Simulation summary

We ran mBEEF on a slab cut parallel to the (110) plane of Au2 Mg1 Sc1 (approximately 9 Å thick) and found that its work function is 3.9 eV.

When Sr2Si2S5O [I4/mmm] is calculated with SevenNet-l3i5 (machine-learned potential), the formation energy is -1.2 eV/atom.

When a Sc substitutional on Y (ScY) in ThSi2-type yttrium disilicide [No. 141] (site fraction 1/10) is calculated with N12, the substitution energy is 0.6 eV.

We ran PBEsol on Ag7 Cu3 [No. 38] and found that its volume is 15 Å³/atom.